First-principles data

Task: estimate the GGA-PBEsol result for La$_{3}$AgO$_{6}$ (space group No. 10).
Answer: strong-absorption edge at α = 10 × 10⁴ cm⁻¹ 2.033 eV, R(589 nm) 25.35 %, index of refraction at 589 nm 2.903, Im(ñ) at 589 nm 0.568, index of refraction at 193 nm 2.292 and Im(ñ) at 193 nm 1.198

Q: What does BEEF-vdW give for CsTl3Cd2Ti2O8 (space group P-4)?
A: The strong-absorption edge at α = 10 × 10⁴ cm⁻¹ is 2.908 eV, the R(589 nm) is 17.00 %, the index of refraction at 589 nm is 2.403, the Im(ñ) at 589 nm is 0.000, the index of refraction at 193 nm is 1.949 and the Im(ñ) at 193 nm is 1.444.

Q: What does HSE give for CsNaGeF$_{6}$ (space group No. 5)?
A: The strong-absorption edge at α = 10 × 10⁴ cm⁻¹ is 9.289 eV, the R(589 nm) is 2.195 %, the index of refraction at 589 nm is 1.348, the Im(ñ) at 589 nm is 0.000, the index of refraction at 193 nm is 1.410 and the Im(ñ) at 193 nm is 0.000.

Task: estimate the GW (G₀W₀@r2SCAN) result for Be$_{4}$Si$_{4}$SbNAs$_{6}$ (space group No. 1).
Answer: strong-absorption edge at α = 10 × 10⁴ cm⁻¹ 3.003 eV, R(589 nm) 30.40 %, index of refraction at 589 nm 3.454, Im(ñ) at 589 nm 0.117, index of refraction at 193 nm 2.084 and Im(ñ) at 193 nm 2.881

Q: What does HSE give for ZrTi$_{3}$O$_{8}$ (space group No. 6)?
A: The strong-absorption edge at α = 10 × 10⁴ cm⁻¹ is 4.698 eV, the R(589 nm) is 13.74 %, the index of refraction at 589 nm is 2.178, the Im(ñ) at 589 nm is 0.000, the index of refraction at 193 nm is 2.359 and the Im(ñ) at 193 nm is 1.135.

Q: What does MN15 give for Ag$_{2}$ZnZrSe$_{4}$ (space group No. 42)?
A: The strong-absorption edge at α = 10 × 10⁴ cm⁻¹ is 4.324 eV, the R(589 nm) is 19.55 %, the index of refraction at 589 nm is 2.585, the Im(ñ) at 589 nm is 0.000, the index of refraction at 193 nm is 2.125 and the Im(ñ) at 193 nm is 2.041.

Task: estimate the DSH result for CaGe2O5 (space group P-1).
Answer: strong-absorption edge at α = 10 × 10⁴ cm⁻¹ 7.008 eV, R(589 nm) 8.187 %, index of refraction at 589 nm 1.802, Im(ñ) at 589 nm 0.000, index of refraction at 193 nm 2.093 and Im(ñ) at 193 nm 0.028

Q: What does r²SCAN give for BaCaAl$_{4}$O$_{8}$ (space group No. 6)?
A: The strong-absorption edge at α = 10 × 10⁴ cm⁻¹ is 5.759 eV, the R(589 nm) is 8.390 %, the index of refraction at 589 nm is 1.816, the Im(ñ) at 589 nm is 0.000, the index of refraction at 193 nm is 2.109 and the Im(ñ) at 193 nm is 0.283.

Task: estimate the B3LYP result for PbGe$_{2}$Si$_{5}$ (space group No. 42).
Answer: strong-absorption edge at α = 10 × 10⁴ cm⁻¹ 2.799 eV, R(589 nm) 35.06 %, index of refraction at 589 nm 3.904, Im(ñ) at 589 nm 0.017, index of refraction at 193 nm 1.425 and Im(ñ) at 193 nm 3.299

Task: estimate the GGA-PBEsol result for SrTi$_{3}$O$_{7}$ (space group No. 11).
Answer: strong-absorption edge at α = 10 × 10⁴ cm⁻¹ 3.376 eV, R(589 nm) 19.57 %, index of refraction at 589 nm 2.587, Im(ñ) at 589 nm 0.000 and index of refraction at 193 nm 2.160

Task: estimate the vdW-DF2 result for VSeSH (space group Pm).
Answer: strong-absorption edge at α = 10 × 10⁴ cm⁻¹ 1.688 eV, R(589 nm) 52.80 %, index of refraction at 589 nm 5.067, Im(ñ) at 589 nm 2.477, index of refraction at 193 nm 0.744 and Im(ñ) at 193 nm 1.238

Q: What does r2SCAN+D3(BJ) give for Ta$_{4}$SeS$_{11}$ (space group No. 6)?
A: The strong-absorption edge at α = 10 × 10⁴ cm⁻¹ is 1.496 eV, the R(589 nm) is 40.60 %, the index of refraction at 589 nm is 4.281, the Im(ñ) at 589 nm is 0.970, the index of refraction at 193 nm is 1.988 and the Im(ñ) at 193 nm is 2.309.

Q: What does GGA-PBEsol give for iridium diphosphide (space group No. 14)?
A: The strong-absorption edge at α = 10 × 10⁴ cm⁻¹ is 1.848 eV, the R(589 nm) is 43.17 %, the index of refraction at 589 nm is 4.696, the Im(ñ) at 589 nm is 0.781, the index of refraction at 193 nm is 2.022 and the Im(ñ) at 193 nm is 2.607.

Task: estimate the GGA-PBEsol result for CdHfO3 (space group R-3).
Answer: strong-absorption edge at α = 10 × 10⁴ cm⁻¹ 4.012 eV, R(589 nm) 15.02 %, index of refraction at 589 nm 2.266, Im(ñ) at 589 nm 0.000, index of refraction at 193 nm 2.347 and Im(ñ) at 193 nm 1.423

Q: What does PBE0 give for Ca$_{12}$Sn$_{3}$SiO$_{4}$ (space group No. 229)?
A: The strong-absorption edge at α = 10 × 10⁴ cm⁻¹ is 1.150 eV, the R(589 nm) is 32.21 %, the index of refraction at 589 nm is 3.114, the Im(ñ) at 589 nm is 1.203, the index of refraction at 193 nm is 1.260 and the Im(ñ) at 193 nm is 1.788.

Q: What does TASK give for LaBiO2Br2 (space group P4mm)?
A: The strong-absorption edge at α = 10 × 10⁴ cm⁻¹ is 4.804 eV, the R(589 nm) is 13.59 %, the index of refraction at 589 nm is 2.168, the Im(ñ) at 589 nm is 0.000, the index of refraction at 193 nm is 2.694 and the Im(ñ) at 193 nm is 1.125.

Q: What does TM give for HfSn$_{2}$S$_{6}$ (space group No. 12)?
A: The strong-absorption edge at α = 10 × 10⁴ cm⁻¹ is 2.169 eV, the R(589 nm) is 30.96 %, the index of refraction at 589 nm is 3.458, the Im(ñ) at 589 nm is 0.400, the index of refraction at 193 nm is 2.475 and the Im(ñ) at 193 nm is 2.542.

Q: What does DSH give for Sc$_{2}$VAsO$_{8}$ (space group No. 119)?
A: The strong-absorption edge at α = 10 × 10⁴ cm⁻¹ is 6.608 eV, the R(589 nm) is 10.15 %, the index of refraction at 589 nm is 1.935, the Im(ñ) at 589 nm is 0.000, the index of refraction at 193 nm is 2.544 and the Im(ñ) at 193 nm is 0.060.

Q: What does mBJ give for AgLiCdSiS4 (space group I-4)?
A: The strong-absorption edge at α = 10 × 10⁴ cm⁻¹ is 4.116 eV, the R(589 nm) is 14.30 %, the index of refraction at 589 nm is 2.216, the Im(ñ) at 589 nm is 0.000, the index of refraction at 193 nm is 2.293 and the Im(ñ) at 193 nm is 1.059.

Q: What does GAM give for CuGa$_{2}$AsS$_{2}$ (space group No. 119)?
A: The strong-absorption edge at α = 10 × 10⁴ cm⁻¹ is 2.276 eV, the R(589 nm) is 26.93 %, the index of refraction at 589 nm is 3.089, the Im(ñ) at 589 nm is 0.433, the index of refraction at 193 nm is 1.959 and the Im(ñ) at 193 nm is 2.600.

Q: What does HSE give for NaAg$_{3}$Al$_{2}$B$_{2}$S$_{8}$ (space group No. 5)?
A: The strong-absorption edge at α = 10 × 10⁴ cm⁻¹ is 4.174 eV, the R(589 nm) is 18.53 %, the index of refraction at 589 nm is 2.511, the Im(ñ) at 589 nm is 0.000, the index of refraction at 193 nm is 2.714 and the Im(ñ) at 193 nm is 1.686.

Task: estimate the HSE result for TiZn2Cu4GeS8 (space group Pm).
Answer: strong-absorption edge at α = 10 × 10⁴ cm⁻¹ 2.614 eV, R(589 nm) 23.81 %, index of refraction at 589 nm 2.906, Im(ñ) at 589 nm 0.007, index of refraction at 193 nm 2.352 and Im(ñ) at 193 nm 1.327

Q: What does r²SCAN give for Ba$_{3}$SrSnS$_{5}$ (space group No. 8)?
A: The strong-absorption edge at α = 10 × 10⁴ cm⁻¹ is 1.890 eV, the index of refraction at 193 nm is 2.021 and the Im(ñ) at 193 nm is 1.308.

Task: estimate the GGA-PBEsol result for Os4Si3Ge (space group R3).
Answer: strong-absorption edge at α = 10 × 10⁴ cm⁻¹ 0.921 eV, R(589 nm) 47.14 %, index of refraction at 589 nm 4.615, Im(ñ) at 589 nm 1.843, index of refraction at 193 nm 3.324 and Im(ñ) at 193 nm 2.758